Simulation summary

H at the Σ = 5 (310)[001] symmetric tilt grain boundary in bcc W, interstitial, 6.3 solute atoms per nm²; LAK + Landauer transport (remark: the same calculation in r2SCAN missed its lab check on pure metals' clean boundaries; the functionals differ widely on the added resistance; may not be converged); excess specific resistance relative to the clean boundary: 0 fΩ m²; specific resistance: 1.28 fΩ m²; R̄: 49.5 %; ballistic Landauer conductance per unit area: 0.3867 ×10¹⁵ S/m²
Mg replacing Sc at the Σ = 11 (113)[1-10] symmetrical tilt grain boundary in Cu3Au-type Al3Sc, 1.81 solute atoms per nm²; r2SCAN + Landauer transport (remark: this method missed its lab check on pure metals' clean boundaries; may not be converged); excess specific resistance relative to the clean boundary: -0.15 fΩ m²; specific resistance: 1.58 fΩ m²; R̄: 47.5 %; ballistic Landauer conductance per unit area: 0.3003 ×10¹⁵ S/m²
Zn-decorated Σ3(111)/[1-10] coherent twin GB in fcc-Rh, substituting for Rh, 1.33 solute atoms per nm²; PBEsol + Landauer transport (remark: the same calculation in r2SCAN missed its lab check on pure metals' clean boundaries; may not be converged); excess specific resistance relative to the clean boundary: 0.0751 fΩ m²; specific resistance: 0.153 fΩ m²; R̄: 25.2 %; ballistic Landauer conductance per unit area: 1.645 ×10¹⁵ S/m²
substitutional P on the Si sublattice at the Σ9 (221)[1-10] symmetric tilt boundary in fluorite CoSi2, 0.79 solute atoms per nm²; LAK + Landauer transport (remark: the same calculation in r2SCAN missed its lab check on pure metals' clean boundaries; may not be converged); excess specific resistance relative to the clean boundary: -0.11 fΩ m²; specific resistance: 1.95 fΩ m²; R̄: 61.1 %; ballistic Landauer conductance per unit area: 0.3139 ×10¹⁵ S/m²
O interstitial at the asymmetric Σ75 (3 -4 0)/(2 -11 10) grain boundary in fcc Ir (misorientation 52.2°), site ranked 120 of 132 from the most stable by a learned potential, 0.9 solute atoms per nm²; PBEsol + Landauer transport (remark: the same calculation in r2SCAN missed its lab check on pure metals' clean boundaries); excess specific resistance relative to the clean boundary: 0.054 fΩ m²; specific resistance: 0.626 fΩ m²; mean electron reflectance with the (3 -4 0) grain as the incident side: 56.5 %; mean electron reflectance with the (2 -11 10) grain as the incident side: 55.8 %; ballistic Landauer conductance per unit area: 0.8964 ×10¹⁵ S/m²
Sn-doped Σ11(113)[1-10] symmetric tilt grain boundary in bcc Mo, substituting for Mo, 1.01 solute atoms per nm²; PBEsol + Landauer transport (remark: the same calculation in r2SCAN missed its lab check on pure metals' clean boundaries; may not be converged; the boundary changed form in its last relaxation); excess specific resistance relative to the clean boundary: 0.017 fΩ m²; specific resistance: 0.834 fΩ m²; R̄: 51.2 %; ballistic Landauer conductance per unit area: 0.6145 ×10¹⁵ S/m²
Mo substituting for Ti at the (131) twin boundary in C54 TiSi2, 1.37 solute atoms per nm², with a the shortest axis and c the longest; PBEsol + Landauer transport (remark: the same calculation in r2SCAN missed its lab check on pure metals' clean boundaries; the solute hardly binds there; the solute's site lies off the boundary plane; may not be converged); excess specific resistance relative to the clean boundary: 0.31 fΩ m²; specific resistance: 2.23 fΩ m²; R̄: 58.2 %; ballistic Landauer conductance per unit area: 0.2606 ×10¹⁵ S/m²
silicon at the Σ19 (331)[1-10] symmetric tilt grain boundary in fcc aluminum, substituting for Al, 2.88 solute atoms per nm²; LAK + Landauer transport (remark: the same calculation in r2SCAN missed its lab check on pure metals' clean boundaries; may not be converged); excess specific resistance relative to the clean boundary: 0.011 fΩ m²; specific resistance: 0.393 fΩ m²; R̄: 34.6 %; ballistic Landauer conductance per unit area: 0.8801 ×10¹⁵ S/m²
Sn_Al substitution at the (112)[1-10] STGB in θ-CuAl2, 1.21 solute atoms per nm²; LAK + Landauer transport (remark: the same calculation in r2SCAN missed its lab check on pure metals' clean boundaries; may include another fault beside the boundary; a lower structure may exist; may not be converged); excess specific resistance relative to the clean boundary: 0.014 fΩ m²; specific resistance: 0.626 fΩ m²; R̄: 37.9 %; ballistic Landauer conductance per unit area: 0.6052 ×10¹⁵ S/m²
Ti_Ni defect at the Σ9 (221)[1-10] symmetric tilt GB in CsCl-type NiAl, 4.06 solute atoms per nm²; r2SCAN + Landauer transport (remark: this method missed its lab check on pure metals' clean boundaries; a lower structure may exist; may not be converged); excess specific resistance relative to the clean boundary: 0.090 fΩ m²; specific resistance: 1.21 fΩ m²; R̄: 56.2 %; ballistic Landauer conductance per unit area: 0.4651 ×10¹⁵ S/m²
Ti_Al defect at the Σ9 (221)[1-10] symmetric tilt GB in CsCl-type RuAl, 3.75 solute atoms per nm²; LAK + Landauer transport (remark: the same calculation in r2SCAN missed its lab check on pure metals' clean boundaries; the solute hardly binds there; the solute's site lies off the boundary plane; may not be converged); excess specific resistance relative to the clean boundary: 0.147 fΩ m²; specific resistance: 1.05 fΩ m²; R̄: 59.1 %; ballistic Landauer conductance per unit area: 0.5636 ×10¹⁵ S/m²